Relaxed structures from a DFT study of interstitial O near the interface of amorphous HfO2 on amorphous In2O3

They can include metastable forms and reference structures, such as a clean host or a free molecule. Learned potentials proposed many of the starting structures, and made any amorphous part.

A periodic cell (Hf40In52O159, charge +2), relaxed in r2SCAN:
251
Lattice="11 0 0 0 11 0 0 0 26.2338" pbc="T T T"
O 10.864 9.544 0.018
Hf 7.664 8.162 0.129
O 5.832 9.42 0.211
Hf 5.777 5.318 0.349
O 9.503 7.208 0.302
O 0.06 4.63 0.395
In 1.991 5.603 0.374
In 9.845 0.325 0.635
O 1.103 0.834 0.57
O 4.08 6.348 0.57
O 7.742 0.933 0.728
O 2.776 3.624 1.011
O 2.695 9.325 1.303
In 5.778 0.269 1.378
In 0.771 2.985 1.439
O 3.789 1.139 1.575
In 4.627 8.127 1.594
O 6.59 7.108 1.658
O 8.509 9.398 1.654
O 9.903 2.076 1.867
In 10.439 8.451 1.856
In 7.888 2.903 2.08
O 1.916 7.164 2.078
O 1.728 8.546 2.143
O 5.707 4.448 2.153
In 2.082 0.216 2.462
O 6.107 1.867 2.682
In 4.21 2.96 2.723
O 1.129 4.902 2.904
O 8.328 4.782 2.984
O 5.455 9.822 3.015
O 0.047 10.375 3.019
O 1.412 2.028 3.257
In 7.419 9.146 3.379
In 6.524 5.89 3.512
In 10.214 5.379 3.606
O 4.44 7.279 3.57
O 10.366 7.554 3.744
In 10.27 1.421 3.887
In 2.535 6.293 3.945
O 8.238 2.046 4.109
O 3.556 4.391 4.208
O 7.448 7.474 4.454
O 2.594 10.523 4.455
In 6.348 0.992 4.657
O 4.361 1.933 4.676
O 10.459 3.419 4.661
In 1.573 3.585 4.697
In 4.184 9.003 4.875
In 0.71 9.484 4.908
O 7.804 10.458 4.913
O 2.248 8.005 5.246
O 6.466 4.974 5.454
In 8.348 3.585 5.555
O 1.344 5.535 5.636
O 9.359 5.468 5.645
O 10.67 0.463 5.674
In 9.043 7.458 5.808
In 4.83 3.67 5.861
In 3.171 0.811 6.142
O 5.055 10.619 6.103
O 6.708 2.382 6.284
O 1.82 2.511 6.446
O 10.364 8.921 6.453
In 8.963 10.565 6.639
O 4.598 7.88 6.674
In 10.801 4.905 7.106
In 2.651 6.729 7.061
O 4.195 5.159 7.247
In 6.012 6.306 7.204
O 7.555 7.871 7.206
O 9.623 3.091 7.383
In 0.317 1.545 7.529
O 4.193 2.294 7.468
O 1.867 10.868 7.621
In 5.987 1.358 7.936
In 5.708 9.302 7.909
O 7.376 10.746 8.041
O 1.616 5.04 8.185
O 10.078 6.52 8.24
O 10.086 0.091 8.386
In 2.969 3.575 8.571
O 7.289 5.122 8.604
O 1.687 7.713 8.594
In 0.358 9.281 8.588
O 4.686 10.923 9.002
In 8.261 7.155 9.117
O 5.924 7.6 9.13
In 8.67 3.461 9.325
O 1.49 2.147 9.355
In 2.641 0.324 9.613
O 6.618 2.363 9.643
In 0.706 6.087 9.735
O 9.548 8.85 9.695
O 10.458 4.348 9.839
In 8.602 10.79 9.994
O 4.043 4.169 10.2
In 6.031 4.473 10.207
O 1.315 9.982 10.455
O 9.322 1.801 10.612
O 6.671 9.982 10.803
In 5.562 0.771 10.895
In 0.334 2.911 11.06
O 7.909 7.292 11.2
In 5.667 7.982 11.186
O 3.588 1.108 11.335
O 7.849 4.266 11.282
O 3.55 7.424 11.251
O 1.634 4.754 11.498
O 0.435 7.165 11.459
O 5.725 5.881 11.758
In 9.668 8.278 11.827
In 1.982 8.604 11.874
In 3.633 5.417 11.961
O 9.02 10.297 12.059
In 8.264 2.582 12.411
O 6.725 1.175 12.512
O 0.955 1.624 12.72
O 10.215 3.697 12.828
In 7.674 5.839 12.759
In 3.031 2.233 13.021
In 0.217 5.521 12.963
O 4.422 3.71 13.114
O 5.813 8.693 13.189
In 7.198 10.251 13.244
In 10.503 0.029 13.284
O 0.189 9.07 13.291
O 9.491 6.799 13.418
O 3.107 9.09 13.553
O 9.263 1.589 14
O 7.191 3.534 14.136
O 1.565 3.986 14.214
O 3.966 6.104 14.161
O 3.638 1.033 14.595
Hf 0.109 2.685 14.59
O 6.701 6.058 14.58
O 0.775 6.482 14.741
Hf 4.511 8.119 14.72
O 8.71 9.302 14.68
Hf 5.377 4.356 14.791
In 2.231 10.455 14.821
O 6.879 0.387 15.145
O 0.49 0.578 15.118
Hf 10.427 8.06 15.117
Hf 2.416 5.543 15.518
Hf 7.922 2.247 15.586
O 9.671 3.685 15.618
O 1.181 8.865 15.72
O 3.569 3.884 15.924
O 6.158 8.462 15.853
O 3.846 9.784 16.081
Hf 4.912 0.651 16.18
O 5.885 2.644 16.234
O 9.226 6.577 16.275
O 3.329 7.213 16.333
Hf 7.136 6.868 16.434
Hf 8.061 10.113 16.473
O 9.116 0.874 16.576
O 0.868 2.478 16.596
O 5.681 5.392 16.7
O 10.04 9.441 16.89
Hf 9.392 4.771 17.267
Hf 0.064 0.78 17.373
O 8.029 3.271 17.443
O 1.716 5.089 17.367
Hf 2.257 8.556 17.373
O 6.229 10.747 17.472
O 3.648 1.204 17.619
Hf 2.554 3.15 17.625
O 7.837 8.402 17.763
O 1.516 10.451 17.861
Hf 6.227 4.013 17.978
O 0.64 7.519 18.128
O 7.638 5.644 18.233
O 4.385 3.468 18.546
O 10.588 4.474 18.791
Hf 9.88 8.634 18.766
O 8.457 10.415 18.815
O 1.478 1.697 18.947
O 10.063 1.573 19.032
Hf 6.553 9.702 19.109
O 3.151 9.07 19.2
Hf 2.904 0.184 19.344
Hf 1.196 5.844 19.343
O 5.825 7.863 19.366
O 2.111 3.912 19.634
O 3.14 6.275 19.572
O 9.061 7.194 19.901
O 4.95 10.763 19.895
Hf 0.221 2.943 20.108
O 6.134 4.475 20.073
Hf 7.141 6.412 20.179
O 10.487 9.895 20.215
Hf 8.933 0.611 20.416
Hf 4.078 3.706 20.503
Hf 4.011 7.692 20.488
O 7.204 1.813 20.599
O 0.518 7.403 20.654
O 3.645 1.734 20.799
O 7.17 10.255 21.063
O 0.269 4.907 21.199
O 1.911 10.775 21.205
O 9.572 2.497 21.345
O 8.412 5.147 21.291
Hf 5.617 0.801 21.506
O 5.467 6.646 21.477
Hf 0.815 9.109 21.669
Hf 7.438 3.508 21.827
Hf 9.9 6.526 21.815
O 1.063 2.457 21.998
O 3.177 4.734 21.982
O 7.784 7.597 21.995
O 2.78 8.111 22.035
O 5.366 2.877 22.144
O 9.353 0.112 22.367
O 10.001 8.501 22.612
O 4.268 10.947 22.724
Hf 2.498 1.093 22.769
Hf 8.056 9.549 22.856
Hf 1.317 4.443 22.996
O 6.452 4.797 23.218
O 0.679 6.461 23.214
Hf 10.234 1.794 23.258
Hf 6.431 6.821 23.334
O 6.804 0.342 23.538
O 8.232 2.814 23.525
Hf 4.435 4.413 23.599
O 6.163 8.849 23.65
O 2.993 2.832 23.802
O 1.087 9.03 23.785
O 0.849 0.575 23.851
O 9.262 6.252 23.923
O 4.508 6.481 23.894
O 10.787 3.633 24.028
Hf 2.609 7.349 23.971
O 2.516 5.229 24.512
Hf 5.018 10.311 24.523
Hf 10.471 7.822 24.673
O 8.611 9.009 24.775
O 3.157 0.451 24.873
O 3.429 8.989 24.919
O 9.374 1.157 25.014
Hf 7.428 1.764 25.07
In 9.427 4.692 25.324
O 6.88 6.562 25.385
Hf 1.662 10.189 25.363
O 4.99 3.849 25.484
O 5.496 1.101 25.604
O 1.281 7.359 25.635
In 3.571 2.224 25.869
O 7.755 3.697 26.208

A periodic cell (Hf40In52O159), relaxed in r2SCAN:
251
Lattice="11 0 0 0 11 0 0 0 26.2338" pbc="T T T"
O 7.755 3.756 0.003
Hf 7.624 8.158 0.169
Hf 5.84 5.314 0.349
In 1.955 5.564 0.329
O 9.489 7.195 0.257
O 5.797 9.404 0.282
O 0.033 4.6 0.407
O 4.142 6.307 0.357
In 9.826 0.327 0.58
O 1.06 0.843 0.574
O 7.705 0.956 0.709
O 2.734 3.638 0.981
O 2.796 9.669 1.107
In 5.736 0.28 1.419
In 4.233 8.14 1.361
In 0.766 2.952 1.466
O 3.786 1.237 1.601
O 6.676 7.036 1.629
O 8.538 9.428 1.621
O 2.314 7.041 1.836
O 9.901 2.035 1.876
In 10.47 8.436 1.856
In 7.909 2.852 2.091
O 5.6 4.526 2.167
In 2.112 0.134 2.451
O 1.245 7.676 2.626
O 6.105 1.949 2.665
In 4.203 2.993 2.739
O 1.026 4.85 2.949
O 0.107 10.282 3.096
O 8.228 4.669 3.158
O 1.403 1.968 3.285
O 5.669 10.126 3.262
O 4.422 7.404 3.431
In 7.516 9.078 3.37
In 6.422 5.937 3.508
In 10.141 5.386 3.624
O 9.765 7.516 3.674
In 10.299 1.351 3.897
In 2.502 6.329 3.889
O 8.264 1.904 4.088
O 3.515 4.419 4.22
O 2.695 10.501 4.475
In 6.371 0.872 4.59
O 7.06 7.557 4.611
O 4.375 1.928 4.677
O 10.411 3.383 4.703
In 1.531 3.589 4.696
In 4.309 8.991 4.857
In 0.829 9.524 5.003
O 7.932 10.346 4.966
O 2.321 7.995 5.306
In 8.316 3.569 5.445
O 6.424 4.962 5.455
O 1.288 5.563 5.618
O 10.757 0.448 5.71
O 9.28 5.494 5.681
In 8.916 7.514 5.691
In 4.828 3.643 5.852
In 3.213 0.812 6.133
O 6.728 2.342 6.22
O 5.117 10.629 6.177
O 10.405 8.849 6.449
O 1.861 2.526 6.451
O 4.641 7.866 6.68
In 9.04 10.532 6.666
In 2.655 6.709 7.047
In 10.764 4.941 7.073
In 6.033 6.293 7.17
O 7.588 7.869 7.249
O 4.192 5.142 7.256
O 9.658 3.085 7.408
In 0.346 1.564 7.533
O 4.228 2.277 7.487
O 1.908 10.856 7.608
In 6.03 1.319 7.877
In 5.756 9.28 7.905
O 7.436 10.73 8.083
O 1.593 5.008 8.171
O 10.107 6.483 8.335
O 10.151 0.071 8.407
In 2.983 3.574 8.542
O 7.299 5.118 8.602
O 1.724 7.682 8.62
In 0.383 9.237 8.587
O 4.729 10.904 9.018
In 8.28 7.132 9.129
O 5.943 7.59 9.149
In 8.695 3.452 9.313
O 1.519 2.132 9.365
In 2.677 0.306 9.59
O 6.64 2.352 9.603
In 0.725 6.047 9.747
O 9.572 8.838 9.714
O 10.453 4.335 9.93
In 8.637 10.778 9.995
O 4.05 4.151 10.198
In 6.04 4.461 10.183
O 1.347 9.97 10.448
O 9.337 1.782 10.623
In 5.596 0.777 10.858
O 6.695 9.973 10.855
In 0.353 2.878 11.069
O 7.924 7.281 11.216
In 5.687 7.974 11.193
O 3.616 1.083 11.328
O 7.848 4.251 11.278
O 3.572 7.417 11.273
O 1.66 4.729 11.521
O 0.461 7.147 11.472
O 5.739 5.863 11.756
In 9.687 8.264 11.831
In 1.997 8.597 11.869
In 3.651 5.405 11.955
O 9.036 10.289 12.068
In 8.279 2.576 12.404
O 6.721 1.191 12.506
O 0.975 1.613 12.735
O 10.224 3.684 12.844
In 7.684 5.819 12.762
In 3.059 2.211 12.994
In 0.228 5.51 12.966
O 4.423 3.706 13.125
O 5.822 8.683 13.2
In 7.195 10.256 13.223
In 10.499 0.017 13.309
O 0.199 9.063 13.295
O 9.501 6.788 13.425
O 3.113 9.097 13.554
O 9.264 1.586 14.003
O 7.198 3.545 14.132
O 1.556 4.002 14.234
O 3.981 6.104 14.167
O 3.646 1.038 14.593
Hf 0.117 2.684 14.595
O 6.715 6.064 14.587
O 0.786 6.497 14.738
Hf 4.515 8.122 14.72
O 8.726 9.309 14.687
Hf 5.379 4.367 14.795
In 2.237 10.464 14.82
O 6.884 0.39 15.138
O 0.494 0.579 15.126
Hf 10.436 8.062 15.126
Hf 2.419 5.548 15.519
Hf 7.922 2.254 15.581
O 9.671 3.684 15.618
O 1.186 8.879 15.719
O 3.575 3.894 15.925
O 6.152 8.468 15.859
O 3.85 9.794 16.081
Hf 4.917 0.658 16.184
O 5.886 2.652 16.227
O 9.232 6.584 16.268
O 3.33 7.223 16.33
Hf 7.141 6.883 16.441
Hf 8.075 10.124 16.478
O 9.117 0.891 16.576
O 0.871 2.481 16.596
O 5.682 5.404 16.703
O 10.057 9.473 16.908
Hf 9.389 4.78 17.26
Hf 0.064 0.786 17.385
O 8.025 3.279 17.439
O 1.711 5.098 17.358
Hf 2.26 8.565 17.374
O 6.24 10.767 17.474
O 3.652 1.214 17.616
Hf 2.552 3.164 17.631
O 7.856 8.42 17.746
O 1.514 10.46 17.868
Hf 6.228 4.026 17.982
O 0.639 7.53 18.11
O 7.645 5.655 18.229
O 4.386 3.485 18.538
O 10.587 4.489 18.773
Hf 9.908 8.666 18.797
O 8.463 10.43 18.817
O 1.482 1.713 18.944
O 10.064 1.589 19.032
Hf 6.56 9.715 19.112
O 3.166 9.096 19.173
Hf 1.185 5.868 19.344
O 5.83 7.874 19.315
Hf 2.912 0.199 19.354
O 3.118 6.326 19.54
O 2.114 3.935 19.62
O 9.044 7.239 19.896
O 4.952 10.749 19.909
Hf 0.221 2.962 20.107
O 6.135 4.486 20.067
Hf 7.144 6.432 20.18
O 10.485 9.939 20.241
Hf 8.924 0.632 20.424
Hf 4.085 3.691 20.508
Hf 4.015 7.722 20.464
O 7.187 1.824 20.589
O 0.49 7.458 20.627
O 3.663 1.733 20.77
O 7.169 10.265 21.06
O 0.265 4.941 21.164
O 1.913 10.79 21.194
O 9.559 2.527 21.333
O 8.423 5.169 21.273
O 5.475 6.692 21.431
Hf 5.61 0.803 21.532
Hf 0.834 9.136 21.711
Hf 7.435 3.527 21.811
Hf 9.894 6.564 21.825
O 1.075 2.504 21.97
O 3.181 4.725 21.964
O 7.792 7.614 22
O 2.776 8.133 22
O 5.362 2.879 22.144
O 9.307 0.156 22.374
O 10.008 8.551 22.629
O 4.243 10.952 22.731
Hf 2.44 1.082 22.815
Hf 8.047 9.579 22.878
Hf 1.306 4.461 22.968
O 6.433 4.83 23.162
O 0.699 6.493 23.155
Hf 10.205 1.834 23.27
Hf 6.404 6.85 23.323
O 6.771 0.374 23.526
O 8.177 2.848 23.521
Hf 4.434 4.407 23.605
O 6.15 8.878 23.63
O 0.771 0.643 23.801
O 2.993 2.824 23.808
O 4.482 6.477 23.799
O 1.148 9.072 23.814
O 9.292 6.294 23.9
Hf 2.597 7.348 23.943
O 10.756 3.694 23.996
O 2.501 5.228 24.481
Hf 4.995 10.31 24.528
Hf 10.462 7.902 24.681
O 8.582 9.044 24.785
O 3.099 0.423 24.853
O 3.513 8.906 24.909
O 9.315 1.215 25.008
Hf 7.366 1.818 25.081
In 9.425 4.78 25.347
O 6.882 6.584 25.332
O 5.05 3.806 25.456
O 5.459 1.074 25.609
O 1.271 7.377 25.609
Hf 1.776 10.08 25.588
In 3.555 2.21 25.876
O 10.839 9.543 26.231

A periodic cell (Hf40In52O159, net moment 2 μB), relaxed in r2SCAN:
251
Lattice="11 0 0 0 11 0 0 0 26.2338" pbc="T T T"
Hf 7.795 8.052 0.229
Hf 5.481 5.553 0.282
O 9.614 7.115 0.303
O 10.905 4.514 0.451
In 1.753 5.586 0.496
O 3.756 6.44 0.537
O 0.99 0.79 0.565
O 4.856 9.827 0.555
In 9.741 0.183 0.681
O 7.69 0.959 0.854
O 2.649 3.646 0.977
In 0.708 2.795 1.282
O 2.299 9.461 1.255
In 5.7 0.461 1.458
In 4.003 8.236 1.501
O 3.708 1.302 1.641
O 6.379 7.309 1.579
O 8.689 9.346 1.701
O 9.865 1.968 1.901
In 10.734 8.406 1.876
In 7.904 2.915 2.022
O 5.487 4.703 2.079
O 1.519 7.221 2.106
In 2.059 0.186 2.454
O 6.048 2.143 2.683
In 4.126 3.126 2.7
O 8.208 4.83 2.914
O 1.047 5.065 2.873
O 0.127 10.269 3.116
O 1.34 2.06 3.243
In 7.456 9.285 3.334
In 6.451 6.012 3.399
O 5.622 10.29 3.359
In 10.085 5.405 3.544
O 4.218 7.542 3.474
O 10.113 7.516 3.748
In 10.248 1.468 3.918
In 2.38 6.489 3.93
O 8.218 2.102 4.112
O 3.46 4.546 4.194
O 7.198 7.62 4.437
O 2.645 10.616 4.504
In 6.321 1.033 4.602
O 10.424 3.518 4.629
O 4.308 2.052 4.677
In 1.539 3.661 4.654
In 4.232 9.143 4.894
O 7.915 10.515 4.945
In 0.763 9.649 5.066
O 2.222 8.117 5.347
O 6.395 5.061 5.378
In 8.27 3.651 5.542
O 1.293 5.617 5.624
In 8.96 7.573 5.622
O 10.687 0.54 5.71
O 9.233 5.538 5.654
In 4.781 3.76 5.832
In 3.165 0.927 6.151
O 5.067 10.754 6.227
O 6.662 2.449 6.262
O 1.783 2.602 6.431
O 10.347 8.938 6.489
O 4.619 7.963 6.652
In 8.971 10.593 6.689
In 10.754 5.002 7.034
In 6.026 6.373 7.137
In 2.637 6.784 7.061
O 4.186 5.245 7.249
O 7.585 7.905 7.17
O 9.621 3.16 7.388
O 4.175 2.378 7.485
In 0.308 1.621 7.551
O 1.858 10.927 7.616
In 5.96 1.387 7.898
In 5.701 9.363 7.923
O 7.378 10.789 8.096
O 1.573 5.062 8.161
O 10.086 6.501 8.327
O 10.099 0.14 8.416
In 2.944 3.633 8.577
O 7.282 5.157 8.585
O 1.687 7.736 8.622
In 0.351 9.301 8.599
O 4.675 10.973 9.046
In 8.26 7.191 9.085
O 5.945 7.652 9.111
In 8.681 3.501 9.337
O 1.485 2.181 9.372
In 2.635 0.362 9.628
O 6.605 2.393 9.621
In 0.697 6.073 9.743
O 9.541 8.883 9.698
O 10.447 4.351 9.957
In 8.592 10.82 10.015
O 4.037 4.208 10.197
In 6.029 4.498 10.175
O 1.323 9.998 10.461
O 9.304 1.817 10.631
O 6.645 10.007 10.847
In 5.552 0.827 10.903
In 0.332 2.882 11.105
O 7.913 7.31 11.183
O 3.554 7.428 11.244
In 5.661 8.006 11.173
O 7.826 4.27 11.303
O 3.573 1.151 11.365
O 1.652 4.739 11.537
O 0.445 7.159 11.465
O 5.724 5.904 11.731
In 9.675 8.274 11.821
In 1.987 8.605 11.87
In 3.647 5.418 11.98
O 9.02 10.29 12.066
In 8.27 2.594 12.442
O 6.731 1.185 12.519
O 0.937 1.583 12.745
In 7.654 5.871 12.743
O 10.219 3.678 12.88
In 0.211 5.506 12.959
In 3.014 2.249 13.08
O 4.457 3.692 13.117
O 5.829 8.658 13.199
In 7.187 10.245 13.235
O 0.201 9.039 13.296
In 10.481 10.982 13.341
O 9.489 6.786 13.41
O 3.122 9.068 13.553
O 9.265 1.563 14.021
O 7.205 3.475 14.184
O 1.608 3.901 14.222
O 3.961 6.077 14.159
O 3.643 1.005 14.62
Hf 0.116 2.642 14.621
O 6.698 6.009 14.579
Hf 4.52 8.084 14.728
O 8.74 9.288 14.668
Hf 5.399 4.3 14.812
O 0.772 6.406 14.761
In 2.244 10.417 14.841
O 0.5 0.534 15.143
Hf 10.435 8.016 15.133
O 6.892 0.336 15.156
Hf 2.433 5.487 15.533
Hf 7.939 2.19 15.626
O 9.684 3.629 15.664
O 1.203 8.807 15.715
O 6.177 8.408 15.848
O 3.594 3.834 15.931
O 3.871 9.735 16.078
Hf 4.926 0.602 16.207
O 5.901 2.585 16.264
O 9.224 6.515 16.274
O 3.345 7.163 16.34
Hf 7.144 6.811 16.453
Hf 8.077 10.052 16.486
O 9.142 0.807 16.588
O 0.893 2.428 16.615
O 5.697 5.333 16.711
O 10.043 9.331 16.88
Hf 9.393 4.723 17.31
Hf 0.093 0.741 17.41
O 1.752 5.028 17.38
Hf 2.259 8.493 17.394
O 8.043 3.205 17.484
O 6.247 10.699 17.492
O 3.672 1.14 17.648
Hf 2.577 3.09 17.659
O 7.832 8.341 17.759
O 1.534 10.395 17.858
Hf 6.242 3.959 18.007
O 0.657 7.447 18.124
O 7.643 5.586 18.25
O 4.402 3.415 18.562
O 10.617 4.409 18.796
Hf 9.901 8.566 18.787
O 8.492 10.342 18.8
O 10.079 1.521 19.047
O 1.499 1.632 18.962
Hf 6.574 9.626 19.121
O 3.151 8.999 19.209
Hf 2.931 0.108 19.393
Hf 1.228 5.776 19.368
O 5.848 7.784 19.383
O 2.141 3.846 19.649
O 3.162 6.233 19.58
O 9.068 7.126 19.885
O 4.961 10.627 19.959
Hf 0.244 2.874 20.149
O 6.143 4.402 20.093
Hf 7.142 6.335 20.235
O 10.529 9.83 20.209
Hf 8.946 0.537 20.429
Hf 4.107 3.608 20.537
Hf 4.042 7.634 20.523
O 7.216 1.732 20.617
O 0.538 7.325 20.646
O 3.684 1.648 20.79
O 7.226 10.172 21.028
O 0.3 4.825 21.199
O 1.94 10.693 21.227
O 8.451 5.039 21.255
O 9.598 2.406 21.373
O 5.465 6.574 21.524
Hf 5.643 0.696 21.586
Hf 0.849 9.02 21.7
Hf 9.915 6.443 21.808
Hf 7.468 3.419 21.85
O 1.101 2.382 22.003
O 3.213 4.664 22.001
O 7.81 7.484 21.979
O 2.791 7.999 22.056
O 5.389 2.793 22.171
O 9.359 0.024 22.365
O 10.024 8.42 22.566
Hf 2.494 0.991 22.846
O 4.266 10.918 22.803
Hf 8.033 9.478 22.86
Hf 1.339 4.353 23.024
O 6.481 4.737 23.194
O 0.668 6.37 23.212
Hf 10.238 1.676 23.304
Hf 6.491 6.774 23.392
O 6.81 0.282 23.464
O 6.083 8.786 23.462
O 8.247 2.732 23.553
Hf 4.474 4.328 23.619
O 3.011 2.76 23.815
O 1.115 8.946 23.802
O 0.827 0.5 23.857
O 9.244 6.143 23.868
Hf 2.621 7.236 24.006
O 10.817 3.521 24.057
O 4.583 6.361 24.055
O 2.49 5.152 24.526
Hf 10.479 7.745 24.642
Hf 5.046 10.207 24.641
O 8.611 8.746 24.67
O 3.114 0.372 24.939
O 3.452 8.849 24.904
O 9.334 0.968 25.023
Hf 7.426 1.664 25.097
In 9.371 4.598 25.259
O 6.921 6.496 25.421
O 4.941 3.895 25.545
Hf 1.702 10.039 25.501
O 5.475 1.181 25.56
O 1.271 7.303 25.621
In 3.559 2.205 25.874
O 6.716 9.691 25.853
O 7.834 3.513 26.154
O 10.791 9.473 26.188

A periodic cell (Hf40In52O159, charge -2), relaxed in r2SCAN:
251
Lattice="11 0 0 0 11 0 0 0 26.2338" pbc="T T T"
Hf 7.78 8.151 0.212
O 9.661 7.187 0.273
O 10.927 4.563 0.4
In 1.801 5.591 0.426
Hf 5.606 5.556 0.365
O 3.878 6.441 0.452
O 0.93 0.909 0.558
In 9.761 0.257 0.679
O 4.36 9.923 0.674
O 7.693 0.986 0.822
O 2.659 3.682 0.986
O 1.852 9.491 1.235
In 5.691 0.284 1.423
In 0.695 2.925 1.44
In 3.551 8.221 1.441
O 6.639 7.112 1.596
O 3.676 1.332 1.658
O 8.784 9.388 1.675
In 10.9 8.394 1.761
O 9.851 2.034 1.952
In 7.856 2.862 2.031
O 1.661 7.088 2.041
O 5.521 4.639 2.143
In 2.032 0.21 2.413
O 6.028 2.014 2.656
In 4.155 3.079 2.724
O 0.921 4.714 2.949
O 8.167 4.679 3.174
O 0.067 10.321 3.173
O 1.305 1.964 3.336
In 7.595 9.261 3.323
In 6.379 6.048 3.442
O 4.236 7.47 3.38
O 5.716 10.212 3.38
In 10.091 5.393 3.577
O 10.165 7.513 3.702
In 2.344 6.361 3.843
In 10.232 1.389 3.958
O 8.195 1.961 4.09
O 3.442 4.485 4.211
O 7.218 7.63 4.453
O 2.69 10.55 4.479
In 6.328 0.956 4.598
O 4.326 2.007 4.701
In 1.499 3.575 4.692
In 4.277 9.061 4.803
O 10.354 3.419 4.871
In 0.783 9.587 5.023
O 7.964 10.426 5.004
In 8.182 3.688 5.326
O 2.234 8.039 5.265
O 6.324 5.088 5.404
O 1.264 5.581 5.599
O 9.195 5.552 5.649
In 8.977 7.585 5.623
O 10.741 0.501 5.774
In 4.759 3.728 5.846
In 3.191 0.865 6.146
O 6.678 2.468 6.231
O 5.11 10.734 6.225
O 1.846 2.566 6.48
O 10.395 8.899 6.506
O 4.622 7.946 6.614
In 9.031 10.575 6.72
In 10.71 4.902 6.961
In 2.594 6.741 6.989
In 6 6.364 7.161
O 7.584 7.904 7.18
O 4.145 5.226 7.263
O 4.208 2.349 7.512
In 0.329 1.615 7.581
O 9.702 3.101 7.567
O 1.905 10.904 7.655
In 6.015 1.395 7.883
In 5.73 9.359 7.868
O 1.511 4.997 8.148
O 7.42 10.791 8.114
O 10.04 6.399 8.294
O 10.146 0.107 8.464
In 2.945 3.625 8.556
O 7.264 5.16 8.615
O 1.679 7.693 8.579
In 0.408 9.31 8.594
In 8.263 7.176 9.073
O 5.928 7.669 9.102
O 4.721 10.964 9.051
O 1.502 2.173 9.411
In 8.726 3.537 9.395
In 2.681 0.365 9.64
O 6.627 2.379 9.635
In 0.651 6.077 9.682
O 9.583 8.842 9.692
In 8.629 10.807 10.02
O 4.032 4.2 10.191
O 10.412 4.44 10.191
In 6.024 4.464 10.183
O 1.373 9.98 10.46
O 9.337 1.816 10.668
In 5.584 0.822 10.894
O 6.677 9.999 10.875
In 0.358 2.863 11.134
O 7.919 7.304 11.174
In 5.67 8.007 11.16
O 7.804 4.249 11.337
O 3.569 7.425 11.252
O 3.605 1.146 11.384
O 0.481 7.129 11.445
O 1.703 4.665 11.614
O 5.731 5.904 11.721
In 9.7 8.251 11.802
In 2 8.59 11.877
In 3.662 5.412 11.978
O 9.046 10.269 12.062
O 6.745 1.178 12.529
In 8.29 2.581 12.465
In 7.651 5.875 12.741
O 0.949 1.554 12.769
O 10.23 3.652 12.938
In 0.207 5.484 12.922
In 3.019 2.268 13.08
O 4.488 3.688 13.125
O 5.841 8.642 13.196
In 7.199 10.233 13.226
O 0.211 9.015 13.284
O 9.496 6.777 13.394
In 10.479 10.957 13.367
O 3.135 9.08 13.553
O 9.265 1.537 14.043
O 7.22 3.47 14.204
O 3.971 6.075 14.156
O 1.63 3.862 14.258
O 3.649 1.018 14.624
Hf 0.124 2.624 14.641
O 6.709 6.007 14.584
O 0.777 6.391 14.732
Hf 4.525 8.083 14.723
O 8.76 9.292 14.664
Hf 5.413 4.298 14.822
In 2.255 10.43 14.842
Hf 10.448 8.002 15.131
O 6.896 0.328 15.159
O 0.5 0.52 15.161
Hf 2.436 5.478 15.521
Hf 7.941 2.183 15.642
O 9.687 3.607 15.687
O 1.213 8.805 15.695
O 6.179 8.41 15.842
O 3.615 3.843 15.942
O 3.878 9.737 16.072
Hf 4.931 0.607 16.209
O 5.905 2.582 16.27
O 9.225 6.511 16.258
O 3.345 7.164 16.326
Hf 7.148 6.819 16.463
Hf 8.087 10.05 16.49
O 9.145 0.807 16.604
O 0.904 2.416 16.63
O 5.702 5.339 16.718
O 10.055 9.335 16.878
Hf 9.385 4.724 17.311
Hf 0.095 0.74 17.433
O 1.744 5.024 17.359
Hf 2.263 8.495 17.382
O 8.037 3.204 17.499
O 6.251 10.71 17.498
O 3.679 1.145 17.649
Hf 2.583 3.097 17.667
O 7.847 8.352 17.741
O 1.541 10.402 17.846
Hf 6.244 3.969 18.022
O 0.654 7.446 18.079
O 7.649 5.595 18.249
O 4.411 3.408 18.571
O 10.617 4.425 18.781
Hf 9.923 8.58 18.797
O 8.496 10.352 18.804
O 1.506 1.64 18.973
O 10.077 1.55 19.049
Hf 6.577 9.645 19.131
O 3.164 9.037 19.168
O 5.846 7.803 19.321
Hf 2.941 0.122 19.406
Hf 1.222 5.793 19.351
O 3.141 6.295 19.511
O 2.151 3.868 19.633
O 9.035 7.175 19.881
O 4.963 10.62 19.996
O 6.132 4.425 20.094
Hf 0.25 2.895 20.155
Hf 7.129 6.367 20.245
O 10.555 9.882 20.173
Hf 8.935 0.574 20.433
Hf 4.035 7.671 20.481
O 7.212 1.764 20.626
Hf 4.124 3.604 20.554
O 0.502 7.365 20.58
O 3.694 1.653 20.808
O 7.232 10.202 21.029
O 0.304 4.854 21.17
O 8.453 5.063 21.227
O 1.956 10.72 21.224
O 9.594 2.442 21.374
O 5.453 6.64 21.469
Hf 5.655 0.701 21.643
Hf 0.843 9.051 21.673
Hf 9.905 6.472 21.805
Hf 7.46 3.46 21.864
O 1.118 2.417 21.98
O 3.22 4.691 21.966
O 7.779 7.513 21.974
O 2.768 8.045 21.987
O 5.394 2.813 22.187
O 9.375 0.055 22.351
O 10.012 8.45 22.515
Hf 2.521 1.03 22.856
Hf 8.023 9.53 22.877
O 4.288 10.958 22.867
Hf 1.349 4.38 22.999
O 6.454 4.815 23.144
O 0.7 6.414 23.145
Hf 10.227 1.72 23.31
Hf 6.437 6.862 23.39
O 6.862 0.352 23.463
O 6.06 8.869 23.494
O 8.236 2.823 23.579
Hf 4.467 4.39 23.632
O 1.102 8.995 23.748
O 0.816 0.551 23.836
O 3.007 2.815 23.801
O 9.29 6.147 23.839
O 4.516 6.441 23.907
O 10.822 3.566 24.018
Hf 2.588 7.285 23.951
O 2.491 5.191 24.501
Hf 10.469 7.797 24.623
O 8.571 8.691 24.597
Hf 5.001 10.181 24.804
O 3.072 0.453 24.922
O 3.38 8.89 24.878
O 9.318 1.044 25.01
Hf 7.397 1.704 25.105
In 9.374 4.626 25.256
O 6.888 6.569 25.372
O 4.973 3.944 25.531
Hf 1.628 10.142 25.452
O 5.451 1.186 25.587
O 1.272 7.335 25.59
In 3.558 2.248 25.901
O 10.695 9.566 25.99
O 6.639 9.713 26.019
O 7.799 3.598 26.192
